First-principles data

amorphous indium gallium oxide with an atomic In:Ga ratio of 2:1, O atom (neighbours Ga at 1.83 Å (which has 4 O), Ga at 1.95 Å (5 O), In at 2.08 Å (6 O); 2.68 Å from the defect) at an O vacancy holding two H (charge 0; as two H on metals; the missing O was bonded to 1 In and 2 Ga; nearest metals Ga at 1.9 Å, Ga at 2.0 Å, In at 2.5 Å, In at 3.1 Å and In at 3.3 Å) by HSE06 ΔSCF on r²SCAN geometries (remark: not checked against measurements; a learned potential made the glass) -> core-electron binding energy shift ΔCEBE of O 1s from the O mean in the defect-free film 0.01 eV
HfO2 on Si(001), O atom (bonded to 1 Si at 1.63 Å and 1 Hf at 2.07 Å with an angle of 137°; 3.6 Å from the defect's centre; 0.9 Å into the amorphous HfO2 from the interface) at a Si dangling bond (backed by three Si) with added Cl (charge 0; at the interface) in a stack by r²SCAN ΔSCF on HSE06 geometries (remark: atoms' shifts narrowly missed their lab check; one small model of the interface) -> O 1s core-level shift relative to the same atom in the defect-free structure -0.39 eV